Computed values

α-alumina [R$\bar{3}$c], $\mathrm{Re_{Al}}$, charge +2, spin 1, about C1 symmetry, nucleus: O with 3 Al at 1.88 to 2.05 Å and 1 Re at 1.95 Å, 1.95 Å from the atom with the most spin by PBEsol on HSE06 geometries => isotropic ¹⁷O hyperfine constant A$_{iso}$ -0.68 MHz, ¹⁷O dipolar hyperfine coupling T (A∥ = a$_{iso}$ + 2T) 5.07 MHz, nuclear quadrupole coupling constant of ¹⁷O -2.62 MHz, Voronoi atomic spin population ρ 0.140 electrons
pristine (110) facet of Ta, ordered monolayer of the thiol C7H8S (R-SH → RS* + ½ H2, R = benzyl), 4.35 molecules/nm², 2 per cell by rev-vdW-DF2 (remark: this kind of calculation missed its lab check; such changes were mostly too negative; a packing with broken molecules is lower, so the layer may not last) => work function shift ΔΦ on coating -1.89 eV
otherwise H-covered 4H-SiC(000-1), reaction BH3(g) → BH2* + H* (dissociative adsorption) at two neighbouring top atoms (bare C and bare C), 0.98 nm² cell by r2SCAN+rVV10 (remark: not checked against measurements; its electronic state is in doubt) => pre-reaction adsorption energy, negative when bound -1.38 eV
Mo(NH$_3$)P* → Mo(NH$_3$)* + P* on the Mo/N-terminated β-Mo$_2$N(001) surface by r2SCAN+rVV10//rev-vdW-DF2 (remark: the same calculation in rev-vdW-DF2 missed its lab check; an earlier saddle may be higher; no saddle was found on the path) => maximum energy along the proposed reaction path, relative to the adsorbed reactant 0.50 eV
monoclinic InGaZnO$_4$ (IGZO) [P2/m], $\mathrm{F_{i}}$-$\mathrm{Li_{Zn}}$ pair, Ga and Zn ordered in rows, charge +1, spin 3/2, about C1 symmetry, nucleus: Li with 1 F at 1.87 Å and 3 O at 1.94 to 2.22 Å, part of the defect, 2.41 Å from the atom with the most spin by r2SCAN on HSE06 geometries => ⁷Li isotropic hyperfine coupling constant -0.47 MHz, ⁷Li dipolar hyperfine coupling T (A∥ = a$_{iso}$ + 2T) 0.61 MHz, ⁷Li quadrupolar coupling constant C$_Q$ -0.26 MHz, Voronoi atomic spin population ρ 0.002 electrons
pristine (111) facet of Pd, ordered monolayer of the thiol C6H6S (R-SH → RS* + ½ H2, R = phenyl) by r2SCAN+rVV10 on rev-vdW-DF2 geometries (remark: not checked against measurements; r2SCAN+rVV10's magnetism here may be an artefact; a small difference, which magnifies errors) => energy change per molecule added on taking the packing density from 3.81 to 4.36 per nm² (negative if energy is released) -1.2 eV, energy change per molecule added on taking the packing density from 4.36 to 5.09 per nm² (negative if energy is released) -1.3 eV
(110) ZnF$_2$ surface, reaction Zn(tfac)2* → Zn vacancy + Zn(tfac)2(g) (tfac = trifluoroacetylacetonate) at a top Zn atom (originally bonded to 5 F), A = 1.65 nm² per surface cell by r2SCAN+rVV10 (remark: not checked against measurements; a state may be metastable) => E$_{des}$ of the etch product 3.09 eV
F-terminated m-HfO$_2$($\bar{1}$11) (18.3 F nm⁻²), ligand transfer F* + AlCl2(CH3) → Cl* + AlFCl(CH3), which hands Cl to a top Hf atom (originally bonded to 5 F and 3 O), A = 1.31 nm² per surface cell by ωB97M-V//r2SCAN+rVV10 (remark: not checked against measurements; other bonds change too; the starting site has a lower form; the surface is metastable, as it has a lower form) => reaction energy ΔE = E(separated products) − E(separated reactants) 0.45 eV, energy change from the separated reactants to the products as adsorbed, desorption not included -0.03 eV, product desorption energy 0.48 eV